DFT results

Li2Ag (space group R3m, No. 160), (11-20) slab, slab thickness = 4.4 Å by MACE-MPA-0 (machine-learned potential) → surface formation energy 0.6 J/m²
ThP (space group Pm-3m) by PET-MAD-S 1.6 (machine-learned potential) → single-crystal elastic constant C11 153.3 GPa, single-crystal elastic constant C12 60.41 GPa, single-crystal elastic constant C44 -3.72 GPa
LaAu (space group Pm-3m) by DFT-PBEsol → volume 26 A^3/atom
W2S3Se (space group P-6m2, No. 187), Ta-on-W substitution (site 3 of 3), x_Ta = 8.33% by PBE+D3(BJ) (remark: doubtful) → total spin magnetic moment of the cell 0.374 μ_B, maximum site-projected spin moment 0.075 μ_B
Al2O3, (0001) film, about 9 Å thick by DFT-r2SCAN → ionization energy 7.0 eV
InGaSe2 (space group Cm, No. 8), 2D slab, 2-layer stack by PBE+D3(BJ) (remark: doubtful) → conduction band minimum below the vacuum level 4.4 eV
ZrHfC2 (space group R-3m, No. 166), (10-10) slab, slab thickness = 5.7 Å by DFT-r2SCAN → near-Fermi-level density of states (DOS, window half-width ≈ 0.2 eV) 0.636 states/eV per atom
rock salt ytterbium(II) sulfide (space group Fm-3m, No. 225), (001) slab, slab thickness = 17.0 Å by HSEsol (remark: 4f levels left out) → calculated smallest direct gap 2.718 eV
L12 NiPt3 (space group Pm-3m), neutral Ni vacancy, 32-atom cell by DFT-HSE06 (remark: doubtful: the k-mesh, or the interpolation on it, may be too coarse) → total spin magnetic moment of the cell 15.36 μ_B, maximum site-projected spin moment 1.580 μ_B
In2O3 (space group Pbcn), (010) surface, 8.3 Å film by DFT-PBEsol → surface formation energy 1.4 J/m²
NaBaPdH3 (space group P63/mmc), Li substituting for Na, 1 in 6 by revPBE (remark: doubtful: it includes the strain energy of another functional's geometry) → substitutional energy -0.2 eV
TaNbN2 (space group Pmm2, No. 25) by DFT-PBEsol → incompressibility 351 GPa
HfPt2SeS4Te (space group Cm, No. 8) by PBE+D3(BJ) → heat of formation -0.7 eV per atom
cubic disilver oxide (space group Pn-3m, No. 224), (111) slab, slab thickness = 5.4 Å by PET-MAD-S 1.6+D3(BJ) (machine-learned potential) → surface formation energy 0.8 J/m²
Pt4GeSi3 (space group Pmn21, No. 31), neutral Ge vacancy defect, 32-atom supercell, referenced to the pure elements by DFT (LDA) (remark: doubtful: it includes the strain energy of another functional's geometry) → defect formation enthalpy ΔHf 1.0 eV
corundum-type diindium trisulfide, (0001) slab, slab thickness = 8.7 Å by PW91 → ionization energy 6.9 eV